The (11-20) facet of NiTeS2 [R-3m] (5.1 Å film) was studied in r2SCAN-L (remark: doubtful: it includes the strain energy of another functional's geometry), where its surface energy γ equals 0.41 J m⁻².

The (111) facet of Sc6Sn2O (scandium tin oxide) [Fm-3m] (20.5 Å film) was studied in hybrid DFT (HSE06) (remark: doubtful: it includes the strain energy of another functional's geometry), where its surface energy γ equals 1.12 J m⁻².

Within hybrid DFT (HSE06), the (111) facet of Sc2CrH6 (scandium chromium hydride) [Fm-3m] (3.7 Å film) is found to have a surface energy γ of 1.02 J m⁻².

The (100) facet of CaZn2AlSi (calcium zinc aluminum silicide) [I-4m2] (10.0 Å film) was studied in r2SCAN+rVV10, where its surface energy γ equals 1.13 J m⁻².

Within AM05, the (100) facet of Cu2SnS3 (copper tin sulfide) [Cmc21] (11.4 Å film) (remark: doubtful: it includes the strain energy of another functional's geometry) is found to have a surface energy γ of 0.28 J m⁻².

The (10-10) facet of ordered In0.5Ga0.5O [R-3m] (4.3 Å film) was studied in r2SCAN+D4, where its surface energy γ equals 1.27 J m⁻².

The (110) facet of CaLaZn intermetallic [I4mm] (10.2 Å film) was studied in hybrid DFT (HSE06) (remark: doubtful: it includes the strain energy of another functional's geometry), where its surface energy γ equals 0.67 J m⁻².

Within DFT (r2SCAN), the (100) surface of La2Ru2Al [Immm] (4.0 Å film) is found to have a surface energy γ of 1.03 J m⁻².